Calculated properties

- Co₂Fe₂Pd, (101) thin film, ≈11-Å-thick layer with the outermost Co substituted by Mn, indices in the ordered crystal's lattice basis: DFT-LDA calculated bandgap 0.0 eV
- Ga₅In₂Sb₇ (No. 1), neutral gallium antisite on the indium site (site 1 of 2), 28 atoms per supercell, pure elements as reference: PET-OMat-S (machine-learned potential) ΔEf -0.1 eV
- GePtSn (110) (No. 216), 6.6 Å slab: r2SCAN meta-GGA work function φ 4.6 eV
- Mo₅Ta₃ (No. 123), vanadium atom occupying a molybdenum lattice site (next to 2 Mo and 6 Ta), site fraction 1/20: r2SCAN meta-GGA density of electronic states g(E) within roughly 0.4 eV on either side of the Fermi level 0.597 states/eV per atom
- Hf3ZrAu4In2 (Amm2): MACE-MPA-0 (machine-learned potential) K0 129 GPa
- Al₃GaLa (No. 107): BEEF-vdW (remark: doubtful: it includes the strain energy of another functional's geometry) formation enthalpy -0.4 eV/atom
- Ba₄LiO₁₂Ta₃ (No. 229), neutral lithium antisite on the tantalum site, supercell size: 40 atoms: HSE06 hybrid DFT calculated HOMO-LUMO energy gap ΔEHL 0.000 eV, total magnetic moment per cell 4 μ_B, largest local magnetic moment (spin contribution) 0.715 μ_B
- Ta6W5Mo (Immm), (010) surface, 6.8 Å film: HISS (remark: doubtful: it includes the strain energy of another functional's geometry) surface energy per unit area 3.5 J/m2
- triclinic CuO₄W, cadmium atom occupying a tungsten lattice site, site fraction 1/4: r2SCAN meta-GGA (remark: not the ground state) total magnetic moment per cell 2.001 μ_B, largest local magnetic moment (spin contribution) 0.980 μ_B
- rutile-type O₂Si, neutral silicon vacancy, 24-atom supercell, O-rich conditions: MACE-MPA-0 (machine-learned potential) ΔEf 5.1 eV
- KHI2 (I4/mcm), (100) surface, 3.9 Å film: r2SCAN meta-GGA surface energy per unit area 0.1 J/m2
- AlAs₂In₃N₂ (No. 8): HSE06 hybrid DFT calculated bandgap 0.0 eV
- NbNi₂Si₂ (No. 139), neutral niobium antisite on the silicon site, supercell size: 25 atoms: DFT (PBEsol) density of electronic states g(E) within roughly 0.4 eV on either side of the Fermi level 0.529 states/eV per atom
- B1 CTa, germanium atom occupying a carbon lattice site, site fraction 1/27: HSE06 hybrid DFT energy of substitution 4.5 eV
- AsPPd₆Pt₂ (No. 8): DFT (PBEsol) formation enthalpy -0.3 eV/atom
- Mn2Fe3Pd (C2/m), (010) surface, 7.0 Å film: HSE06 hybrid DFT total magnetic moment per atom 2.9 μB/atom